First-principles data

Crystal; Symmetry; Case; Functional; Result; observed
Tm2CuFeO6; P21/c; -; r2SCAN+U; "density 8.54 g/cm³; energy above competing phases 36 meV/atom"; -
Dy6Ga3Sn7; P-6; -; r²SCAN; "density 8.40 g/cm³; energy above competing phases 27 meV/atom; states at Fermi level 0.28 per eV per atom"; -
Ti4SiP3; P-6m2, No. 187; -; PBEsol; "density 4.25 g/cm³; energy above competing phases 85 meV/atom; states at Fermi level 0.76 per eV per atom"; -
MgSe; P63/mmc; -; r2SCAN+rVV10; "density 3.52 g/cm³; cohesive energy 3.67 eV/atom"; "MgSe (phase not stated): cohesive energy = 662 kJ/mol (heats of formation); MgSe (rock salt, Fm-3m): density = 4.21 g/cm³"
scandium titanium boride (Sc3TiB8); Cmmm, No. 65; -; r²SCAN; "density 3.75 g/cm³; energy above competing phases 146 meV/atom; cohesive energy 6.33 eV/atom; states at Fermi level 0.29 per eV per atom"; -
zirconium oxide (Zr3O2); R-3c, No. 167; -; r²SCAN; "density 7.06 g/cm³; energy above competing phases 64 meV/atom; cohesive energy 6.84 eV/atom; states at Fermi level 0.16 per eV per atom"; -
Sr2Nd4Y2Bi4O6Te; I4/mmm, No. 139; -; r²SCAN; "density 7.14 g/cm³; energy above competing phases 48 meV/atom; states at Fermi level 0.14 per eV per atom"; -
Rb2Mo3O9(SeO3); P31c; -; r²SCAN; "density 4.34 g/cm³; energy above competing phases -25 meV/atom; cohesive energy 5.04 eV/atom"; -
ordered HgAs0.75P1.25; P1, No. 1; -; r2SCAN+rVV10; "density 7.00 g/cm³; energy above competing phases 20 meV/atom; cohesive energy 2.47 eV/atom"; -
Tm3O4F; C2/m, No. 12; -; r²SCAN; density 8.72 g/cm³; -
SrHfGeO5; C2/c, No. 15; -; r²SCAN; "density 6.22 g/cm³; energy above competing phases -16 meV/atom; cohesive energy 6.30 eV/atom"; -
tantalum rhenium silicide (Ta4ReSi3); I4/mcm, No. 140; -; r²SCAN; "density 13.51 g/cm³; energy above competing phases 32 meV/atom; cohesive energy 7.26 eV/atom; states at Fermi level 0.52 per eV per atom"; -
ordered Cd0.5Zn0.5O; Pmc2_1, No. 26; -; r²SCAN; "density 6.40 g/cm³; energy above competing phases 58 meV/atom; cohesive energy 3.44 eV/atom"; -
Sr4La4Al6WSiO24; Cmmm, No. 65; -; r²SCAN; "density 6.28 g/cm³; energy above competing phases 47 meV/atom; cohesive energy 6.49 eV/atom"; -
copper oxide (Cu3O4); Cmmm, No. 65; -; r2SCAN+U; "density 4.85 g/cm³; energy above competing phases 171 meV/atom; states at Fermi level 0.17 per eV per atom"; -
magnesium iron oxide (Mg4FeO5); P2_1/m, No. 11; -; r2SCAN+U; "density 3.46 g/cm³; energy above competing phases 67 meV/atom"; -
nickel sulfide (NiS); P4_2/mmc, No. 131; spin polarisation off; r²SCAN; "density 4.82 g/cm³; cohesive energy 4.23 eV/atom; states at Fermi level 0.095 per eV per atom"; NiS (millerite, R3m): density = 5.5 g/cm³ (given as specific gravity), cohesive energy = 4.12 eV per atom
ordered SnSb0.5As1.5; Imm2, No. 44; -; r2SCAN+rVV10; "density 6.74 g/cm³; cohesive energy 3.19 eV/atom; states at Fermi level 0.447 per eV per atom"; -
La3Si6N11; P4bm, No. 100; -; r²SCAN; "density 4.87 g/cm³; energy above competing phases -29 meV/atom; cohesive energy 6.15 eV/atom"; -
Li6TaSe4Br3; R3, No. 146; -; r²SCAN; "density 3.67 g/cm³; energy above competing phases 6 meV/atom; cohesive energy 3.67 eV/atom"; -
potassium zinc oxide (K4ZnO3); Cc, No. 9; -; r²SCAN; "density 2.75 g/cm³; energy above competing phases 27 meV/atom; cohesive energy 3.04 eV/atom"; -
CrBO3; R-3c; -; r²SCAN; "density 4.26 g/cm³; energy above competing phases -35 meV/atom; cohesive energy 6.16 eV/atom"; -
BeZrN2; I-42d; -; r²SCAN; "density 5.28 g/cm³; cohesive energy 5.97 eV/atom"; -
Sc3RuC4; C2/m; -; r²SCAN; "density 5.11 g/cm³; energy above competing phases -95 meV/atom; cohesive energy 6.69 eV/atom; states at Fermi level 0.23 per eV per atom"; -